| crystal | space group | case | functional | remark | electron effective mass [electron masses] |
|---|---|---|---|---|---|
| cubic Sr6HfO8 | No. 225 | - | mBJ | - | 0.75 |
| CdI2-type hafnium disulfide | - | nanosheet, 1 layer thick | LDA | - | 0.42 |
| rhombohedral Ag3TaSSe3 | No. 160 | - | r2SCAN | - | 0.53 |
| monoclinic Na2Li2ZrS2O2 | No. 12 | - | PBEsol | - | 1.42 |
| orthorhombic In2GaP2Sb | No. 44 | - | PBEsol | - | 0.03 |
| monoclinic RhClI2 | No. 12 | nanosheet, 1 layer thick | r2SCAN+D3(BJ) | - | 1.75 |
| monoclinic SrAgO2 | No. 12 | - | PBEsol | - | 0.42 |
| monoclinic Sr2AlGeAs | No. 11 | - | r2SCAN | - | 0.41 |
| MgZnSe2 | Pm | - | PBEsol | - | 0.14 |
| monoclinic SnPtSe4 | No. 12 | nanosheet, 2-layer | optB88-vdW | - | 0.50 |
| triclinic LiNaPb2BrCl5 | No. 1 | - | r2SCAN | doubtful | 1.16 |
| tetragonal Ti4Fe2PdPtSb4 | No. 82 | - | BEEF-vdW | doubtful | 0.68 |